Calculated properties

| Crystal | Space group | Case | Theory | Remark | Result |
|---|---|---|---|---|---|
| cubic TaPt$_{2}$Ga | No. 225 | - | DFT (LDA) | - | DOS near E$_{F}$ (about ±0.2 eV) 0.629 states/eV per atom; mean carrier speed at the Fermi energy 5.210 10⁵ m/s |
| antifluorite Rb2S | Fm-3m | - | GW (G0W0@PBE) | - | theoretical energy gap 3.6 eV |
| rhombohedral ZnSiN$_{2}$ (zinc silicon nitride) | No. 160 | - | vdW-DF | - | c$_{13}$ 65.69 GPa; c$_{33}$ 316.1 GPa; c$_{44}$ 66.77 GPa; Poisson's ratio (Hill) 0.263; aggregate compressional wave velocity V$_{P}$ 7.678 km/s; polycrystalline transverse sound velocity 4.357 km/s |
| tetragonal ordered Ta$_{0.5}$Nb$_{0.5}$C | No. 123 | - | PET-OMAD-S (machine-learned potential) | - | V/N 11 Å³/atom |
| ZrHfC2 | P4/mmm | - | PET-OMAD-S (machine-learned potential) | without LO-TO splitting | highest-frequency Γ mode without LO–TO splitting 548 cm^-1 |
| cubic InB$_{3}$N$_{4}$ | No. 215 | under biaxial strain of +1.5% in the (001) plane, other dimensions fixed | DFT-PBEsol | - | direction-averaged hole mass m$_{h}$ (harmonic mean) 1.006 m_e; E(ε) − E(0) 6.588 meV per atom; average in-plane normal stress (+ tensile, − compressive) 9.094 GPa |
| hexagonal ordered Si$_{0.5}$Sn$_{0.5}$ | No. 186 | biaxially strained by +0.75% in the (0001) plane | TASK | - | theoretical energy gap 0.7 eV |
| Sc2CuAu | P4/mmm | - | DFT-PBEsol | - | DOS near E$_{F}$ (about ±0.4 eV) 0.813 states/eV per atom; ω$_{max}$(Γ) of the simulation cell 251.1 cm^-1 |
| tetragonal Ga$_{3}$P$_{2}$N | No. 119 | - | DFT-PBEsol | without LO-TO splitting | highest-frequency Γ mode without LO–TO splitting 475 cm^-1 |
| Pd | Fm-3m | +2.25% biaxial strain in the (001) plane, other dimensions held | DFT-r2SCAN | - | basal-plane ρλ 4.584 10⁻¹⁶ Ω m²; c-axis resistivity scaling figure of merit (ρ$_{0λ}$) 4.670 10⁻¹⁶ Ω m²; E(ε) − E(0) 17.07 meV per atom; average in-plane normal stress (+ tensile, − compressive) 7.431 GPa |
| BSb | F-43m | - | GLLB-SC | - | theoretical energy gap 1.1 eV |
| 2H-CuYO$_{2}$ | No. 194 | - | revPBE | - | V/N 16 Å³/atom |